DFT (r2SCAN) gives Fe4CoNi (C2/m) a formation energy of -0.09 eV per atom.

DFT (r2SCAN) gives Pd2AuSb (P4/mmm) an absorption of a small sphere in water (400 to 700 nm) of 16 μm²/μm³ and an absorption of a small sphere in water (700 to 1350 nm) of 4.9 μm²/μm³.

r2SCAN+rVV10 gives KZnRuCl6 (P312) an electron density of states mass of 9.5 m_e, an effective density of conduction states at 300 K of 7.3e+20 per cm³, a distance to the next conduction band of its spin of 0.00 eV, a distance to the conduction bottom of the other spin of 1.37 eV, a hole mass of 11 m_e and a hole density of states mass of 6.9 m_e.

r2SCAN+rVV10 gives ZrSeS (Pmn21) a nearest neighbours (Zr–S) of 2.56 Å and a nearest neighbours (Zr–Se) of 2.68 Å.

DFT (r2SCAN) predicts that Sr2TbCu2GaO7 (Ima2) has a shear modulus of 64.4 GPa, a Young's modulus of 165 GPa, a Poisson ratio of 0.28, a density of 6.34 g/cm³, a hydrostatic bulk modulus of 125 GPa and a universal anisotropy index of 0.21.

DFT (r2SCAN) predicts that Sc3PdSi2 (Pnma) has a volume of 19.0 Å³ per atom.

DFT (r2SCAN) gives Zr2Rh4Zn3 (C2/m) a resistivity times mean free path along worst axis of 18.3 ×10⁻¹⁶ Ω m².

r2SCAN+rVV10 predicts that CsAgThSe3 (Cmcm) has a mean Bader charge (Cs) of 0.80 e, a mean Bader charge (Ag) of 0.16 e, a mean Bader charge (Th) of 2.23 e and a mean Bader charge (Se) of -1.06 e.

r2SCAN+U predicts that hexagonal K2CrF6 has a hole mass (in the ab plane) of 14 m_e.

DFT (r2SCAN) gives the 119Sn Mössbauer spectrum of Sc3Zn4Sn2 (C2/m) an isomer shift against CaSnO3 or SnO2 (Sn) of 1.71 mm/s, a quadrupole splitting (Sn) of -0.35 mm/s, a field gradient Vzz (Sn) of 4.18 ×10²¹ V/m² and a field gradient's asymmetry (Sn) of 0.08.

r2SCAN+U predicts that Sr4CrTa3O12 (Im-3m) has a site moments (Cr) of 2.26 μB and a site moments (Ta) of -0.23 μB.

DFT (r2SCAN) predicts that Mg2Rh (Pnma) has a permittivity at 633 nm (ε1) of -7.5 and a permittivity at 633 nm (ε2) of 13.

DFT (r2SCAN) predicts that InGa2Al (P4/mmm) has a plasma frequency of 10.67 eV, a rms Fermi velocity of 14.6 ×10⁵ m/s, a resistivity times mean free path of 6.55 ×10⁻¹⁶ Ω m², a lowest plasma frequency of 10.37 eV, a highest plasma frequency of 10.82 eV and a resistivity times mean free path along best axis of 6.39 ×10⁻¹⁶ Ω m².

DFT (r2SCAN) predicts that triclinic bikitaite (Li2Al2Si4O11(OH)2·H2O) has an electron effective mass of 0.54 electron masses.

DFT (r2SCAN) gives PdPtAu2Sn6 (P21/c) a states at the Fermi level per eV per atom of its element (Pd 4d) of 0.14, a states at the Fermi level per eV per atom of its element (Pt 5d) of 0.15, a states at the Fermi level per eV per atom of its element (Au 5d) of 0.081, a states at the Fermi level per eV per atom of its element (Sn 5s) of 0.063 and a states at the Fermi level per eV per atom of its element (Sn 5p) of 0.35.

r2SCAN+SOC gives C11H16Cl4 (P21) a valence spin splitting of 0.00 meV and a conduction spin splitting of 1 meV.